Calculated properties

DFT (r2SCAN) run on aluminum niobate (AlNbO4) in I41md finished: heat of formation = -3.10 eV per atom
DFT (LDA) run on Ti2Ta4N3 in Cm (remark: doubtful: it includes the strain energy of another functional's geometry) finished: heat of formation = -1.52 eV per atom
SOGGA run on TiIr3O8 in R-3 finished: heat of formation = -1.30 eV per atom
r²SCAN+SOC run on CaIrZn in Imma finished: heat of formation = -0.47 eV per atom
DFT (LDA) run on Ge7S2Se2Te3 in R-3m (remark: doubtful: it includes the strain energy of another functional's geometry) finished: heat of formation = -0.25 eV per atom
DFT (PBEsol) run on Fr2K2OBrCl in I4mm finished: heat of formation = -1.55 eV per atom
DFT (r2SCAN) run on PdAuZn in I4mm finished: heat of formation = -0.36 eV per atom
r²SCAN+rVV10 run on W3VSe4Te4 in Pmm2 finished: heat of formation = -0.39 eV per atom
DFT (PBEsol) run on Ti6AgSn in P-6m2 finished: heat of formation = -0.15 eV per atom
WC run on Ca2Pt2Ga in Immm (remark: doubtful: it includes the strain energy of another functional's geometry) finished: heat of formation = -0.97 eV per atom
DFT (LDA) run on MgCd2Se3 in Cc finished: heat of formation = -0.77 eV per atom
DFT (PBEsol) run on KLaIn2I6 in R3 finished: heat of formation = -1.22 eV per atom